* ZrV5Au2 (P-4m2): PBEsol DOS within ~0.4 eV of EF 1.304 states/eV per atom, polycrystalline shear modulus in the Voigt-Reuss-Hill approximation 65.95 GPa, Young's modulus E in the Hill approximation 176.6 GPa, ω_max(Γ) of the simulation cell 289.2 cm-1, alloy formation enthalpy from the Pm-3n parent compounds V₃Au and Zr₃Au 65.77 meV per atom, Poisson's ratio νH in the Hill approximation 0.339
* Ba3Mg4O7 (Immm): PBEsol DOS within ~0.4 eV of EF 0.089 states/eV per atom
* GaY₃MgSi (I4/mmm, tetragonal): HSE06 DOS within ~0.4 eV of EF 0.510 states/eV per atom, polycrystalline shear modulus in the Voigt-Reuss-Hill approximation 26.72 GPa, Young's modulus E in the Hill approximation 69.77 GPa, ω_max(Γ) of the simulation cell 247.6 cm-1, alloy formation enthalpy from the P4/mmm parent compounds MgY₃Ga₂ and MgY₃Si₂ 10.16 meV per atom, Poisson's ratio νH in the Hill approximation 0.306
* zinc germanium arsenide (C2, monoclinic): r²SCAN DOS within ~0.4 eV of EF 0.062 states/eV per atom
* NiFe₂Si (Imm2, orthorhombic): vdW-DF2 DOS within ~0.4 eV of EF 0.755 states/eV per atom, spin polarisation near the Fermi level -42.22 %, maximum atom-resolved spin moment 2.651 μB
* VTa₂N₃ (P-62c, hexagonal): r²SCAN DOS within ~0.4 eV of EF 0.219 states/eV per atom
* Ga₂Fe₂Rh₃Co (Fmmm, orthorhombic): HISS DOS within ~0.4 eV of EF 0.172 states/eV per atom, spin polarisation near the Fermi level 70.49 %, ω_max(Γ) of the simulation cell 291.2 cm-1, maximum atom-resolved spin moment 3.591 μB, alloy formation enthalpy from the P4/mmm parent compounds Co₂FeGa and Rh₂FeGa -32.16 meV per atom
* Al₆WMoTi₄ (C2/m, monoclinic), +1.6% uniaxial strain along [010], other dimensions held: r²SCAN DOS within ~0.4 eV of EF 0.580 states/eV per atom, energy difference ΔE with respect to the unstrained lattice 2.832 meV per atom, uniaxial stress σ (positive in tension) 3.732 GPa